Crystal & Space group & Case & Theory & Remark & Result \\
\hline
ordered ZnS0.25Se0.5Te0.25 & P3m1 & +2.4% biaxial strain in the (0001) plane & GLLB-SC & - & m_h* (harmonic average over directions) 0.309 mₑ \\
CuFeI4 & Cm & -3% biaxial strain in the (001) plane & DFT-LDA & - & net spin moment 0.7 Bohr magnetons per atom \\
C2N2Nb3V & R3m & - & PET-OMAD-S (machine-learned potential) & without LO-TO splitting & top zone-centre optical mode 655 cm⁻¹ \\
CrN4Zr3 & Pm-3m & on the lattice of HfZr3N4 & SCAN & - & net spin moment 0.4 Bohr magnetons per atom \\
ordered MoSe1.75Te0.25 & Cm & - & PET-OMat-S+D3(BJ) (machine-learned potential) & - & incompressibility 54 GPa \\
Cl4MgNi & - & sheet & DFT (PBE) & - & valence band maximum below the vacuum level 7.0 eV \\
kieserite-type H2MgO5Se & C2/c & +1.5% uniaxial strain along [010] & PET-OMat-S (machine-learned potential) & - & cell volume per atom 11 Å³/atom \\
Cr3Re & P4/mmm & - & PET-OMat-S (machine-learned potential) & - & cell volume per atom 13 Å³/atom \\
CrGaP & P-62m & - & MACE-MPA-0 (machine-learned potential) & - & cell volume per atom 13 Å³/atom \\
CN2Nb2Ti & P-3m1 & - & revPBE & - & electronic density of states near the Fermi level (within about 0.2 eV) 0.440 states/eV per atom \\
AsSbSe2Te & - & sheet & DFT (PBEsol) & - & average distance from each atom to its closest neighbor 2.797 Å; out-of-plane distance between the outermost atoms 6.717 Å; length of lattice vector a 3.951 Å; mean As-site bond distance (CN = 6) 2.736 Å \\
PtNiGeSi & Pm & at 15 GPa & DFT (PBE) & - & electronic density of states near the Fermi level (within about 0.2 eV) 0.328 states/eV per atom \\